At the r²SCAN with HSE06 band edges level, O vacancy in orthorhombic LaScO3 (Pnma) (site 4c at 0.47 0.25 0.6, in the growth that favours it most) (remark: further charges may be stable) shows an energy of formation for net charge +2 with the electron chemical potential at the VBM of -6.81 eV, an energy of formation for net charge +1 with the electron chemical potential at the VBM of -3.63 eV and an energy of formation for net charge 0 with the electron chemical potential at the VBM of 0.52 eV. According to DFT-HSE06, a (101) slab of Mn2CaP2 (I4/mmm, tetragonal) (P termination above Mn, from the bulk band edges) has an E_vac − E_CBM of 4.41 eV.